First-principles data

According to r²SCAN+rVV10, Rb2AgNbS4 [#70] has a density of 3.58 g/cm³, an energy above competing phases of -10 meV/atom and a cohesive energy of 4.16 eV/atom.
According to r²SCAN+rVV10, ordered K0.5Li0.5F [#15] has a density of 2.52 g/cm³, an energy above competing phases of 34 meV/atom and a cohesive energy of 4.13 eV/atom.
According to DFT-r2SCAN, La2MgGa6 [#164] has a density of 6.28 g/cm³, an energy above competing phases of 41 meV/atom, a cohesive energy of 3.54 eV/atom and a states at Fermi level of 0.30 per eV per atom.
At the r²SCAN+rVV10 level, LiIn5S8 [#111] shows a density of 4.01 g/cm³, an energy above competing phases of 64 meV/atom and a cohesive energy of 3.63 eV/atom.
According to DFT-r2SCAN, BaSn3O4 [R-3m] has a density of 5.00 g/cm³, an energy above competing phases of 215 meV/atom and a cohesive energy of 4.57 eV/atom.
According to r²SCAN+rVV10, ordered In0.75Al0.25As [#121] has a density of 5.24 g/cm³, an energy above competing phases of 3 meV/atom and a cohesive energy of 3.41 eV/atom.
At the DFT-r2SCAN level, Co2N [P4/mmm] shows a density of 7.74 g/cm³, an energy above competing phases of 184 meV/atom, a cohesive energy of 4.57 eV/atom and a states at Fermi level of 0.65 per eV per atom. When Co2N (Pnnm) is measured, the density is 7.66 g/cm³ (X-ray density).
At the DFT-r2SCAN level, CuCdGaS3 [#20] shows a density of 4.58 g/cm³, an energy above competing phases of 23 meV/atom and a cohesive energy of 3.49 eV/atom.
At the DFT-r2SCAN level, Ba3Al3N5 [#2] shows a density of 5.24 g/cm³, an energy above competing phases of 42 meV/atom and a cohesive energy of 4.89 eV/atom.
According to r²SCAN+rVV10, BiRhTe [#198] has a density of 10.42 g/cm³, an energy above competing phases of -79 meV/atom and a cohesive energy of 4.03 eV/atom. In the lab, BiRhTe (pyrite type) shows a density of 10.61 g/cm³ (298 K, X-ray density).
At the DFT-r2SCAN level, Mn [Fm-3m] (no spin) shows a density of 8.73 g/cm³, a cohesive energy of 2.68 eV/atom and a states at Fermi level of 1.293 per eV per atom. In experiments on Mn (I-43m), the density is 7.42 g/cm³ (293 K) and the cohesive energy is 66.7 kcal/mol (heat of sublimation).
According to DFT-r2SCAN, Zr4Ir2N [Fd-3m] has a density of 10.58 g/cm³, an energy above competing phases of -15 meV/atom, a cohesive energy of 7.17 eV/atom and a states at Fermi level of 0.74 per eV per atom.
At the DFT-r2SCAN level, Sc2Zr3N4 [P-3m1] shows a density of 5.89 g/cm³, an energy above competing phases of 36 meV/atom, a cohesive energy of 6.77 eV/atom and a states at Fermi level of 0.22 per eV per atom.
At the r²SCANh level, PbCu16Hg7Ge8S32 [#8] shows a density of 5.48 g/cm³ and an energy above competing phases of 9 meV/atom.
At the DFT-r2SCAN level, antiperovskite Mg3AsN [Pm-3m] shows a density of 3.62 g/cm³, an energy above competing phases of -35 meV/atom and a cohesive energy of 3.45 eV/atom.
At the DFT-r2SCAN level, Co2Ga [Pnma] shows a density of 8.71 g/cm³, an energy above competing phases of 62 meV/atom, a cohesive energy of 4.16 eV/atom and a states at Fermi level of 0.36 per eV per atom.